DFT results

- BaSbO2Cl (space group Cmcm, no. 63), (100)-oriented surface, 11.6 Å film: GGA-PBEsol calculated minimum direct band gap 1.916 eV
- YMn4Si2 (space group Cmmm): r²SCAN E_form -0.27 eV per atom
- NbRu3Si2 (space group P4/mmm, no. 123), point defect Mo_{Nb}, 1 in 4: HSE12s DOS within ~0.4 eV of E_F 0.373 states/eV per atom
- ZrNb2Si2C5 (space group P3m1, no. 156): HSE DOS within ~0.4 eV of E_F 0.226 states/eV per atom
- Ru4AuAl5 (space group P4/mmm, no. 123), (101)-oriented surface, 8.9 Å film: r²SCAN average nearest-neighbor distance ⟨d_NN⟩ 2.515 Å, vertical distance between the film's topmost and bottommost nuclei 8.262 Å, smallest interatomic separation 2.449 Å
- Mg3In2Ga, (010) slab, about 14 Å thick ({110} on the underlying tetragonal axes): HISS work function 3.90 eV
- TiV5Pd2 (space group P-4m2, no. 115), point defect Sc_{Ti}, 1 in 4: GGA-PBEsol ΔE_sub 0.67 eV
- RuCuO4 (space group P2_1/c, no. 14), (010)-oriented surface, 8.7 Å film: GGA-PBEsol surface energy per unit area 0.77 J m-2
- PbZnSeTe, point defect Tl_{Pb} in a sheet, 1 in 9: HSE (remark: doubtful) ionization potential 5.97 eV
- WPt2 (space group Immm, no. 71), (010)-oriented surface, 3.9 Å film: r²SCAN work function 5.38 eV
- Ta8CuAuAl2 (space group P422, no. 89): r²SCAN cell length a 6.364 Å, lattice constant c 5.058 Å, theoretical density 14.28 g/cm3, average nearest-neighbor distance ⟨d_NN⟩ 2.616 Å, mean nearest-neighbour (NN) distance of aluminum for a coordination number of 10 2.683 Å
- ordered Ba0.25Sr0.75S (space group Cmmm, no. 65), point defect Te_{S} (next to 1 Ba and 5 Sr), 1 in 16: HSE calculated maximum bandgap in the neighbourhood of the Fermi energy 3.123 eV, calculated highest occupied to lowest unoccupied eigenvalue gap 3.123 eV
- TiTa2NbC4 (space group P4/mmm, no. 123): GGA-PBEsol Hill shear modulus 223.2 GPa, E_Hill 543.6 GPa, C11 602.7 GPa, C12 225.0 GPa, C13 129.9 GPa, C33 711.5 GPa
- IrPt2AgO6 (space group R3): SevenNet-0 (machine-learned potential) Hill shear modulus 27.03 GPa, E_Hill 75.63 GPa, C11 186.3 GPa, C12 139.8 GPa, C13 96.21 GPa, C33 131.4 GPa
- Mg2ZnO3 (space group Cmmm), Au substituting for Mg (site 1 of 3), 1 in 16: DD-PBE0 calculated maximum bandgap in the neighbourhood of the Fermi energy 3.433 eV, calculated highest occupied to lowest unoccupied eigenvalue gap 3.433 eV, total magnetic moment per cell 1 μB, maximum atom-resolved spin moment 0.550 μB
- ordered GaP0.5Sb0.5 (space group I-42d, no. 122), (110)-oriented surface, 8.2 Å film: HSE average nearest-neighbor distance ⟨d_NN⟩ 2.419 Å, vertical distance between the film's topmost and bottommost nuclei 6.782 Å, smallest interatomic separation 2.316 Å